Compound; Space group; Case; Functional; Remark; Result
aqueous SiH(SiH3)2–Br + F⁻ reaction (Si–Br scission, cluster model of Si after halogen etching); -; explicit solvation by 3 further H2O, 1 mol dm⁻³ etchant, by an associative mechanism; LC-ωPBE-D3(BJ)/SMD//B3LYP-D4; "this method missed its lab check; rough, as its top isn't a saddle"; "Gibbs energy barrier at 25 °C (largest rise from the reactants or any minimum reached first) 34.9 kJ/mol; log10 of the Eyring rate per bond in s⁻¹ (25 °C, 1 mol/L of etchant) 6.7"
reaction 3 Mo(CO)6(g) + 1/2 Si2H6(g) → Mo3Si(s) + 18 CO(g) + 3/2 H2(g); -; -; CCSD(T) with measured sublimation enthalpies and rev-vdW-DF2's formation energy of the solid; -; reaction enthalpy at 298 K 6.11 eV
gas-phase dissociation Mo(OMe) → Mo + OCH3; -; -; PBE0-D3(BJ)//ωB97X-D3(BJ); not checked against measurements; bond dissociation energy at 0 K 2.87 eV
MoHCp2 adsorbed on Mo/N-terminated β-Mo2N(001); -; -; rev-vdW-DF2; this method missed its lab check; formation energy (against Mo(s), CH4(g) and H2(g)) 8.61 eV
monoclinic hafnium oxide; -; Ru in an interstitial position, spin magnetic moments of 0 and 1 μB in charge states 0 and -1, respectively, metastable in charge state -1; DD-r2SCAN; one charge is never the lowest (negative U); "transition level above valence band (0/-1) 6.01 eV; transition level below conduction band (0/-1) 0.57 eV"
Ca-Si co-doped h-BN-like AlN (8.33% Ca, 8.33% Si of cation sites), constrained to be planar; -; ε_xx = ε_yy = +2% referred to the wurtzite phase's (0001) plane, one SQS realization, Al40Ca4Si4N48; HSE06 on r2SCAN+rVV10 geometries; not checked against measurements; energy relative to the wurtzite film 318.9 meV per formula unit
the gas-phase dissociative electron attachment e⁻ + ReO2F3 → ReO2F2⁻ + F; -; -; PBE0-D3(BJ)//ωB97X-D3(BJ); not checked against measurements; thermochemical threshold energy at 0 K 1.50 eV
(10-10) 180° domain wall in wurtzite Al0.333Sc0.333Ga0.333N; -; zigzag IDB*, single disorder realization, 216 sites; HSE06 on r2SCAN+rVV10 geometries; not checked against measurements; "wall energy 192 mJ/m²; mean barrier for the wall to move one step, held flat 356 mJ/m²"
β-silicon nitride; -; Hf replacing Si, μ_tot(q = -1) = 1 μB, μ_tot(q = -2) = 0 μB; r²SCAN; -; "mass-weighted displacement ΔQ between the charge states (-1/-2) 2.18 amu^½ Å; largest displacement of an atom between the charge states (-1/-2) 0.22 Å"
gas-phase silylation reaction MoCl5 + SiH2Cl2 → Mo(SiHCl2)Cl4 + HCl; -; -; ωB97M-V//ωB97X-D3(BJ); not checked against measurements; "reaction enthalpy at 298 K 20.5 kJ/mol; Gibbs energy of reaction at 100 °C and 1 bar 28.4 kJ/mol; Gibbs energy of reaction at 200 °C and 1 bar 30.8 kJ/mol; Gibbs energy of reaction at 300 °C and 1 bar 33.1 kJ/mol; Gibbs energy of reaction at 400 °C and 1 bar 35.4 kJ/mol"
V2N (divanadium nitride); P-31m, No. 162; interstitial Co diffusion; r²SCAN; -; "Bader charge of Co (in the lowest state) -1.29 e; magnetic moment of Co (in the lowest state) 0.0 μB; relaxation volume (in the lowest state) 13.0 Å³; shortest Co-V distance (in the lowest state) 2.04 Å"
the reaction RuCp2* + O* → Ru(cyclo[CCHCHCHCH])(Cp)* + OH* on Ru(0001) precovered with 10.1 O per nm²; -; 1.59 nm² cell; harmonic transition-state theory on rev-vdW-DF2; "this method missed its lab check on clean surfaces' barriers; includes a transfer of charge that depends on the cell, and is probably overstated; may be too fast, as any rise to the separated fragments isn't counted"; "log10 of the forward rate constant in s⁻¹ (200 °C, per site at unit coverages) 0.3; log10 of the forward rate constant in s⁻¹ (300 °C, per site at unit coverages) 2.3; log10 of the forward rate constant in s⁻¹ (400 °C, per site at unit coverages) 3.7"